Calculated properties

PdSn4 on Si(110) | r2SCAN with HSE06 band edges (remark: this method failed its lab check) | electron barrier: 0.73 eV | hole barrier: 0.39 eV
MgTe/Hg$_{x}$Mg$_{1-x}$Te (x = 0.4375) heterojunction (substrate: CdTe(001)) | HSE06 + spin-orbit coupling | electron barrier from the first layer into the second: -1.084 eV | hole barrier from the first layer into the second: -0.547 eV | calculated first layer's gap: 2.935 eV | calculated second layer's gap: 1.304 eV
LaPd3 on Ge(111) | DFT-r2SCAN | interface energy: -0.27 J/m²
O interstitial at the interface between C49-TiSi$_{2}$(010) and Si$_{0.5}$Ge$_{0.5}$(001), areal density 1.62 × 10¹⁴ cm⁻² | DFT-HSE06 (remark: another sort of site lies lower; an idealized interface; the same calculation in r2SCAN failed its lab check) | electron barrier: 0.55 eV | hole barrier: 0.38 eV